{"formula": "pristine am-InGaZnO₄ surface", "case": "C atom (bonded to H and 2 O) of intact adsorbed HCOOH, adsorption density 0.86 nm⁻²", "xc": "r2SCAN on r2SCAN+rVV10 geometries", "remark": "one small patch, and a learned potential made the glass; at best metastable, as a reacted form is lower; less sure, as electrons probably drifted into a level that the hole pulls down", "Bader charge of C (with the core hole, counting its charge) [e]": 0.47, "adsorbate's gain of Bader electrons with the core hole (which overstates the charge transfer)": 0.45}
{"formula": "Br atom elimination from PH₂Br upon gas-phase electron capture to leave the PH₂⁻ anion", "xc": "ωB97M-V//ωB97X-D3(BJ)", "remark": "not checked against measurements", "thermochemical threshold energy at 0 K [eV]": 1.48}
{"formula": "2L H-MoTe₂ (parallel, AbA BcB)", "case": "stacking sequence read from the bottom up, capital letters denote anions", "xc": "HSE06 on r2SCAN+rVV10 geometries", "remark": "not checked against measurements", "valence band maximum relative to the vacuum above (at K) [eV]": -5.205, "share of the valence band maximum on layer 1 from the bottom [%]": 1, "share of the valence band maximum on layer 2 from the bottom [%]": 99, "conduction band minimum relative to the vacuum above (at K) [eV]": -3.738, "share of the conduction band minimum on layer 1 from the bottom [%]": 100, "share of the conduction band minimum on layer 2 from the bottom [%]": 0.00}
{"formula": "one Pt atom on unsupported monolayer h-BN with one missing B atom", "xc": "rev-vdW-DF2 on r2SCAN+rVV10 geometries", "remark": "the same calculation in r2SCAN+rVV10 missed its lab check", "binding energy (at its deepest site, against the free atom, positive if bound) [eV]": 7.26, "energy relative to the free atom (at the transition state for passing through) [eV]": -5.91, "energy relative to an adatom on the pristine sheet (at its deepest site) [eV]": -5.48, "energy relative to an adatom on the pristine sheet (at the transition state for passing through) [eV]": -4.13}
{"formula": "adsorbate reaction NH* + O* ⟶ OH* + N* on the (111) surface of nickel", "xc": "harmonic transition-state theory on RPBE//rev-vdW-DF2", "log10 of the forward rate constant in s⁻¹ (200 °C, per site at unit coverages)": -2.6, "log10 of the forward rate constant in s⁻¹ (300 °C, per site at unit coverages)": 0.2, "log10 of the forward rate constant in s⁻¹ (400 °C, per site at unit coverages)": 2.1, "log10 of the backward rate constant in s⁻¹ (300 °C, per site at unit coverages)": 4.4}
{"formula": "HfF₄(100) + 1 HfF₄ unit", "case": "reaction Hf* + 4 F* + 4 Hacac(g) → Hf(acac)4(g) + 4 HF(g) at the added Hf atom (originally bonded to 6 F), 1.52 nm² surface cell", "xc": "ωB97M-V//r2SCAN+rVV10", "remark": "r2SCAN+rVV10 missed its lab check on which materials etch", "overall reaction energy per atom removed [eV]": 1.72}
{"formula": "diamond cubic Si", "sg": "Fd-3m", "case": "S on Si's site next to a vacancy of Si, net spin 0 μB at charge 0 and 1 μB at charge -1", "xc": "r²SCAN", "remark": "the spin is unsure; one charge would lose its carrier to a band", "mass-weighted displacement ΔQ between the charge states (0/-1) [amu^½ Å]": 3.47, "largest displacement of an atom between the charge states (0/-1) [Å]": 0.35}
{"formula": "Ru (ruthenium metal)", "sg": "#194", "case": "F–vacancy complex, fluorine with 3 Ru in its first coordination shell", "xc": "r²SCAN", "remark": "rough, from a coarse k-mesh", "relaxation volume [Å³]": 0.2}